| Formula | Space group | Functional | ΔE relative to R3m [meV atom⁻¹] |
|---|---|---|---|
| MgTe | Fm-3m | DFT (PBEsol) | -3.30 |
| ordered Ga0.5Al0.5N | P3m1 | TM | -8.99 |